| crystal | system | method | remark | thermodynamic threshold energy at 0 K [eV] |
|---|---|---|---|---|
| gas-phase dissociative electron attachment e⁻ + AlMe2Cl → AlMe2⁻ + Cl | - | r2SCAN-D4//ωB97X-D3(BJ) | not checked against measurements | 4.48 |
| Cl⁻ production by DEA to gas-phase ZnClI with ZnI as the neutral fragment | - | r2SCAN-D4//ωB97X-D3(BJ) | not checked against measurements | 0.72 |
| CBrI⁻ formation by electron attachment to gas-phase CHBrI with loss of a neutral hydrogen atom | - | B2GP-PLYP-D3(BJ)//ωB97X-D3(BJ) | not checked against measurements | 1.71 |
| the gas-phase ion-pair formation e⁻ + SiH2(OEt)2 → SiH(OEt)2⁺ + H⁻ + e⁻ | - | r2SCAN-D4//ωB97X-D3(BJ) | not checked against measurements | 9.43 |
| gas-phase dissociative electron attachment e⁻ + Ti(MeCp)I3 → TiI3 + MeCp⁻ | - | B2GP-PLYP-D3(BJ)//ωB97X-D3(BJ) | not checked against measurements | 2.30 |
| gas-phase ion-pair formation e⁻ + GeCl2(NMe3) → GeCl(NMe3)⁺ + Cl⁻ + e⁻ | - | ωB97M-V//ωB97X-D3(BJ) | not checked against measurements | 6.55 |
| gas-phase dissociative electron attachment e⁻ + RuMe(CO) → Ru(CO)⁻ + CH3 | - | CCSD(T)//ωB97X-D3(BJ) | not checked against measurements; some of this molecule's thresholds have a large triples correction; spin-contaminated | 1.05 |
| gas-phase dissociative electron attachment e⁻ + EtOH → CH2OH + CH3⁻ | parent molecule: ethanol | B2GP-PLYP-D3(BJ)//ωB97X-D3(BJ) | not checked against measurements | 3.63 |
| the gas-phase dissociative electron attachment e⁻ + Ru(acac)2(CO) → Ru(acac)(CO) + acac⁻ | acac: acetylacetonato | PBE0-D3(BJ)//ωB97X-D3(BJ) | not checked against measurements | 1.04 |
| the gas-phase dissociative ionization e⁻ + W(C6H6) → W⁺ + C6H6 + 2 e⁻ | - | CCSD(T)//ωB97X-D3(BJ) | not checked against measurements; some of this molecule's thresholds have a large triples correction; a ground state's spin is unsure | 9.78 |
| SiFClI⁻ formation by electron attachment to gas-phase SiFClI2 with loss of a neutral iodine atom | - | B2GP-PLYP-D3(BJ)//ωB97X-D3(BJ) | not checked against measurements | 0.17 |
| dissociative electron ionisation of an isolated MoO2S molecule giving neutral MoOS, O⁺ and 2 outgoing electrons | - | ωB97M-V//ωB97X-D3(BJ) | not checked against measurements | 19.40 |
| gas-phase dissociative electron attachment e⁻ + Zr(vinyl)Cl3 → Zr(vinyl)Cl2⁻ (rearranged) + Cl | - | ωB97M-V//ωB97X-D3(BJ) | not checked against measurements | 2.58 |
| O⁻ production by DEA to gas-phase Ni(O)H with NiH as the neutral fragment | - | B2GP-PLYP-D3(BJ)//ωB97X-D3(BJ) | not checked against measurements; a ground state's spin is unsure; spin-contaminated | 1.75 |
| gas-phase dissociative electron attachment e⁻ + SiEt(OMe)2 → SiEt(OMe)⁻ + OCH3 | - | ωB97M-V//ωB97X-D3(BJ) | not checked against measurements | 3.09 |
| electron-induced heterolytic cleavage SeHF → SeH⁺ + F⁻ in the gas phase | - | CCSD(T)//ωB97X-D3(BJ) | not checked against measurements | 9.68 |
| the gas-phase dissociative ionization e⁻ + SiF2(NMe2) → SiF2⁺ + NMe2 + 2 e⁻ | - | ωB97M-V//ωB97X-D3(BJ) | not checked against measurements | 12.65 |
| gas-phase dissociative ionization e⁻ + RhCp(CO)(PH3) → Rh(CO)(PH3)⁺ + Cp + 2 e⁻ | - | PBE0-D3(BJ)//ωB97X-D3(BJ) | not checked against measurements; a ground state's spin is unsure | 10.53 |
| gas-phase dissociative electron attachment e⁻ + RhCp(CO)(PMe3) → Rh(CO)(PMe3)⁻ + Cp | - | PBE0-D3(BJ)//ωB97X-D3(BJ) | not checked against measurements | 2.65 |
| gas-phase dissociative ionization e⁻ + GeMe(OMe) → GeMe⁺ + OCH3 + 2 e⁻ | - | ωB97M-V//ωB97X-D3(BJ) | not checked against measurements | 10.71 |
| the gas-phase ion-pair formation e⁻ + MoO2(OMe) → MoO(OMe)⁺ + O⁻ + e⁻ | - | ωB97M-V//ωB97X-D3(BJ) | not checked against measurements; unsure, as CCSD(T) disagrees | 12.31 |
| breakup of a free Te(NH2) molecule into atomic tellurium and NH2⁻ on electron capture | - | CCSD(T)//ωB97X-D3(BJ) | not checked against measurements | 1.44 |
| gas-phase dissociative electron attachment e⁻ + V(NEtMe) → V⁻ + NEtMe | - | r2SCAN-D4//ωB97X-D3(BJ) | not checked against measurements | 2.56 |
| gas-phase dissociative ionization e⁻ + RhMe → Rh + CH3⁺ + 2 e⁻ | - | r2SCAN-D4//ωB97X-D3(BJ) | not checked against measurements; a ground state's spin is unsure; an atom's spin-orbit lowering may be too small | 12.47 |